Formula & Space group & Functional & Result \\
\hline
HgCaTl2F6 & P-1 & hybrid DFT (HSE06) & calculated smallest direct band-gap energy Eg,dir 4.35 eV; calculated SOC-corrected band gap 4.27 eV; calculated minimum direct band gap with spin-orbit coupling 4.27 eV \\
ZrPu2K2Se6 & C2/m & r²SCAN+rVV10 & V/N 30.8 Å³/atom \\
InZnKCl4 & P21/m & r²SCAN+rVV10 shifted to the HSE06 gap & direct absorption edge (α = 1 μm⁻¹) 4.72 eV; calculated absorption threshold measured from the band-gap energy 0.30 eV; direct absorption edge (α = 10 μm⁻¹) 4.79 eV; direct optical absorption coefficient α at λ = 589 nm 0.00 per μm; ideal PCE at 0.5 μm absorber thickness (direct transitions only) 0.0 % \\
AlGaCu2S4 & I-42m & r²SCAN shifted to the HSE06 gap & calculated absorption threshold measured from the band-gap energy 0.08 eV; direct absorption edge (α = 10 μm⁻¹) 3.46 eV; direct optical absorption coefficient α at λ = 589 nm 0.00 per μm; ideal PCE at 0.5 μm absorber thickness (direct transitions only) 15.8 % \\
Sc3AlGe2 & Immm & DFT (r2SCAN) & bulk modulus 93 GPa \\
FeW2Ta3 & P4/mmm & r²SCAN+SOC & magnetocrystalline anisotropy energy per unit volume 2.81 MJ/m³; magneto-crystalline anisotropy energy E_MCA 1.7 meV per magnetic atom \\
Bi2HfCa & R3m & r²SCAN+rVV10 & 400–700 nm absorption cross section per volume of a sphere in water in the small-particle limit 13 μm²/μm³; 700–1350 nm absorption cross section per volume of a sphere in water in the small-particle limit 6.4 μm²/μm³ \\
ThCuKSe3 & Cmcm & r²SCAN+rVV10 & ΔHf -1.53 eV/atom \\